Simulation summary

Crystal, Symmetry, Theory, Density [g cm⁻³], Energy relative to competing phases [meV per atom], Cohesive energy [eV/atom], Density of states at the Fermi level [per eV per atom]
LiVS2, P-3m1, r²SCAN+rVV10, 3.26, -26, 4.56, 0.15